| Crystal | Case | Functional | Remark | Quadrupole coupling C_Q of ⁷¹Ga [MHz] |
|---|---|---|---|---|
| a-In-Ga-O (cation ratio In:Ga = 1:2) | Ga atom (bonded to 5 O at 1.80 to 2.17 Å), undefected host, quenched structure no. 1 | r2SCAN with semicore states | such values missed their lab check; a learned potential made the glass | -30.1 |